DFT results

Task: estimate the optB88-vdW result for a (11-20) slab of WC (~9 Å thick).
Answer: D(E) averaged from about 0.2 eV below to about 0.2 eV above E_F 0.496 states/eV per atom

Task: estimate the DFT (PBE) result for the (10-10) face of HfNb2Zr3C3N3 [P31m] (film 14.3 angstroms in thickness).
Answer: D(E) averaged from about 0.2 eV below to about 0.2 eV above E_F 0.388 states/eV per atom

Q: What does DFT (PBEsol) give for a (100) slab of ordered Ba0.8Sr0.2 (around 11 Å thick, {210} surface in the parent cubic setting, substitutional La on the outermost Ba sites)?
A: The D(E) averaged from about 0.2 eV below to about 0.2 eV above E_F is 1.739 states/eV per atom.

Q: What does r2SCAN meta-GGA give for the (11-20) face of NiAl6 [R-3m] (film 5.6 angstroms in thickness)?
A: The D(E) averaged from about 0.2 eV below to about 0.2 eV above E_F is 0.391 states/eV per atom.

Task: estimate the DFT (PBE) result for the (10-10) surface of α-Ti [P63/mmc] (10.2 Å film).
Answer: D(E) averaged from about 0.2 eV below to about 0.2 eV above E_F 1.689 states/eV per atom

Task: estimate the DFT (PBE) result for the (0001) face of Mn3Ir [P63/mmc] (film 8.0 angstroms in thickness) (remark: doubtful).
Answer: D(E) averaged from about 0.2 eV below to about 0.2 eV above E_F 1.186 states/eV per atom

Task: estimate the DFT (PBEsol) result for the (001) surface of MoAl12 [Im-3] (3.8 Å film).
Answer: D(E) averaged from about 0.2 eV below to about 0.2 eV above E_F 0.693 states/eV per atom

Q: What does LDA (VWN) give for a (001) film of Co3Pd2 (about 8 Å thick ({210} on the underlying cubic axes))?
A: The D(E) averaged from about 0.2 eV below to about 0.2 eV above E_F is 1.216 states/eV per atom, the spin polarization near the Fermi level is -74.00 % and the highest spin magnetic moment among all atomic sites is 1.917 μ_B.